First-principles data

With r2SCAN shifted to the HSE06 gap+SOC, we obtain for LiSrBiS₃ in P2₁/m a refractive index at 589 nm in a direction 28° from the a axis of 3.05, a principal refractive index at 589 nm (axis inclined 41° to c) of 3.34 and a refractive index nb at 589 nm of 3.35.